Computed values

With MACE-MPA-0 (machine-learned potential), we obtain for Co3Fe2Mn2 [Cm] a bulk modulus B of 121 GPa.
Calculations on FePb [P6/mmm] (spins 120° order) with AM05 yield a net magnetic moment μ of 0.00 μB per atom.
Calculations on ordered LaTiHf0.5Zr0.5Pt2 [C222] (lattice fixed to that of La2Sc2HfZrPt4) with r2SCAN yield a density of electronic states g(E) within roughly 0.2 eV on either side of the Fermi level of 0.809 states/eV per atom, a shear modulus (VRH average) of 35.50 GPa, a modulus of elasticity (Hill average) of 95.20 GPa, a Poisson's ratio (Voigt–Reuss–Hill average) of 0.341, a longitudinal acoustic velocity (polycrystalline average) of 3.784 km/s and a polycrystalline transverse sound velocity of 1.859 km/s.
With PBEsol, we obtain for MnS4Zr2 [Fd-3m] (spin-restricted) a volume per atom of 18.8 Å³ per atom.
Calculations on Hf2Mg2Zr [I4/mmm] with PET-OMat-S (machine-learned potential) (remark: without LO-TO splitting) yield a highest optical phonon frequency at Γ of 243 cm-1.
Calculations on Na3CrF6 [P-31c] with LDA (remark: doubtful: it includes the strain energy of another functional's geometry) yield a heat of formation of -2.93 eV atom⁻¹.
With PET-OMat-S (machine-learned potential), we obtain for Ag2Bi2In [P2_1/m] (remark: without LO-TO splitting) a highest optical phonon frequency at Γ of 122 cm-1.
With HSE06, we obtain for CdMoO6Te [P-42_1m] (ε_[110] = +2%, uniaxial) a theoretical Eg^dir of 4.397 eV. In experiments on unstrained CdMoO6Te (tetragonal, P-421m), the band gap is 3.59 eV.